With PBEsol, we obtain for CaCu5-type Cu5Sr (r2SCAN-optimized geometry) a ρ₀λ product along a (constant mean free path approximation) of 13.5 ×10⁻¹⁶ Ω m², a (ρ₀λ)_c, constant mean free path of 7.30 ×10⁻¹⁶ Ω m² and a ρλ product (constant mean free path, from the direction-averaged conductivity) of 10.5 ×10⁻¹⁶ Ω m².

Calculations on the point defect Sn_B in c-boron arsenide (defect charge of +1) with r²SCAN yield a Sn displacement from the ideal lattice site of 0.00 Å.

Calculations on Sb on Si's site in beta-Si3N4 [P63/m] (net spin 0 μB at charge -1 and 1 μB at charge -2) with DD-r2SCAN (remark: it has rearranged away from the named sites) yield a generalized coordinate change ΔQ, charge states -1/-2 of 2.42 amu^½ Å and a maximum displacement of any atom between the q = -1 and q = -2 geometries of 0.19 Å.

With r2SCAN+rVV10, we obtain for an antiparallel bilayer of GaSe midway between AbbA BaaB and AbbA CbbC stacking (stacking sequence read from the bottom up, capital letters denote anions) (remark: not checked against measurements) an energy relative to AbbA BaaB stacking of 14.41 meV per unit cell and a spacing of the atomic planes bounding the van der Waals gap of 3.429 Å.